At the DFT-PBEsol level, tetragonal ZrRuZn$_{2}$ [P4/mmm] shows a mean density of states in a window of roughly ±0.2 eV centred on E$_{F}$ of 0.581 states/eV per atom, a Fermi-surface average of v$_{F}$ of 4.841 10⁵ m/s, a Voigt–Reuss–Hill shear modulus of 41.26 GPa, a Young's modulus E in the Hill approximation of 113.5 GPa, a second-order elastic constant C$_{11}$ of 198.4 GPa and a second-order elastic constant C$_{12}$ of 177.0 GPa.